## intermetallic Zr2PdAl3 (space group R-3m)
optB88-vdW results
volume: 17.7 A^3/atom